Cs2CdSe2 (Ibam, #72) by DFT (PBEsol) => shear modulus (Hill average) 6.45 GPa, Young's modulus (Hill average) 17.38 GPa, highest zone-centre vibration of the computed cell 188.2 cm⁻¹, Poisson's ratio (Hill average) 0.348, longitudinal speed of sound in a polycrystal 2.408 km/s, transverse speed of sound in a polycrystal 1.163 km/s
ZrSnS2Se2 (P-3m1) by DFT-LDA (remark: doubtful: the gap is so narrow that the bands may be crossed or inverted) => calculated band gap 0.03 eV
Cu2Al2SeSTe2 (C2) by DD-r²SCANH => calculated band gap 1.98 eV
NiCuTe (F-43m), -2% biaxial strain in the (001) plane by HSE06 hybrid DFT (remark: doubtful: the k-mesh, or the interpolation on it, may be too coarse; without LO-TO splitting) => highest zone-center phonon frequency 228 cm⁻¹
Ba2ZnSbO6 (Fm-3m, #225) by r2SCAN meta-GGA => formation energy -2.15 eV per atom
ordered Hf0.75Ti0.25Se2 (P1, #1) by SCAN (remark: doubtful: it includes the strain energy of another functional's geometry) => formation energy -1.25 eV per atom
PtSi2 (Pnnm, #58) by MS-B86bl => volume 15.8 Å³ per atom
InZn (Fd-3m, #227) by HSE06 hybrid DFT => density of states within about 0.2 eV of the Fermi level 0.312 states/eV per atom
MgScZn2 (Fm-3m) by r²SCAN-L => formation energy -0.31 eV per atom
CaLu2Ru (P4/mmm) by r2SCAN meta-GGA (remark: doubtful) => mean Fermi velocity 3.250 10⁵ m/s
ordered BaS0.25Se0.75 (Cmmm, #65) by PET-OMAD-S+D3(BJ) (machine-learned potential) => volume 33.1 Å³ per atom
CsSiTe3 (P-1, #2) by r2SCAN meta-GGA => lowest optical phonon at the zone centre (negative if imaginary) 34.28 cm⁻¹
Pb3ZnSTe3 (R3m) by mTASK => calculated smallest direct gap 1.490 eV
Au3Cu5 (Cmmm, #65), +1.2% biaxial strain in the (001) plane by r2SCAN meta-GGA => volume 13.9 Å³ per atom
Hg2Zn3S3Te2 (R3m, #160) by r²SCAN+D3(BJ)-ATM => formation energy -0.51 eV per atom
YSc2Cu3O6 (C2/m) by HSE06 hybrid DFT => formation energy -2.53 eV per atom
MgCd4S2Te3 (R3m, #160) by DFT (PBEsol) => volume 29.9 Å³ per atom
Cd3BiBr2Cl (Pm) by DFT (PBEsol) => density 4.659 g/cm³, mean distance to the nearest neighbour 2.627 Å, lattice constant a 7.443 Å, lattice constant b 4.778 Å, lattice constant c 7.483 Å, β of the conventional cell 96.76 °
InAlS3 (R3m), +1.5% biaxial strain in the (0001) plane by PET-OMat-S+D3(BJ) (machine-learned potential) => energy relative to the unstrained cell 3.490 meV/atom, mean in-plane stress, positive in tension 1.743 GPa
Tl2PbI4 (C2/m, #12) by DFT (PBEsol) => transverse speed of sound in a polycrystal 1.021 km/s, elastic Debye temperature 98.24 K
tungsten oxytetrachloride (WOCl4) (I4, #79), +1% biaxial strain in the (001) plane by DFT-LDA => energy relative to the unstrained cell 0.547 meV/atom, mean in-plane stress, positive in tension 0.454 GPa
LuScS2F2 (Imma, #74) by SevenNet-0+D3(BJ) (machine-learned potential) => bulk modulus 120 GPa
BaCrNiAs2 (I-4m2), at 16 GPa by r2SCAN meta-GGA (remark: without LO-TO splitting) => highest zone-center phonon frequency 348 cm⁻¹
Sn4SSe2Te (P2/m, #10) by DFT (PBEsol) => shear modulus (Hill average) 29.35 GPa, Young's modulus (Hill average) 74.50 GPa, Poisson's ratio (Hill average) 0.269, longitudinal speed of sound in a polycrystal 3.897 km/s, transverse speed of sound in a polycrystal 2.190 km/s, elastic Debye temperature 242.2 K
ZrPtPdZn (F-43m) by DFT (PBEsol) (remark: without LO-TO splitting) => highest zone-center phonon frequency 190 cm⁻¹
Rb2NaAgTiSe4 (C222), at 4 GPa by DFT (PBEsol) (remark: without LO-TO splitting) => highest zone-center phonon frequency 349 cm⁻¹
CsRbGeCl4 (I4mm, #107) by HISS => calculated band gap 2.61 eV
CsRbLa2O4 (P-6m2, #187) by r2SCAN meta-GGA => mean electron effective mass 0.64 electron masses
YbCo2 (Fd-3m, #227), +2% biaxial strain in the (001) plane by SevenNet-0 (machine-learned potential) => lowest optical phonon at the zone centre (negative if imaginary) -54.16 cm⁻¹
ZrSnSSe3 (P3m1, #156), at 2 GPa by r²SCAN+D3(BJ) (remark: without LO-TO splitting) => highest zone-center phonon frequency 317 cm⁻¹
CdAgPO4 (I-4, #82) by HLE17 (remark: doubtful) => hole mass (harmonic mean over directions) 3.601 m_e
KRbLi2ZrTe4 (P2, #3) by rSCAN (remark: doubtful: it includes the strain energy of another functional's geometry) => energy of mixing from Rb2Li2ZrTe4 and K2Li2ZrTe4 in the C222 structure 0.242 meV/atom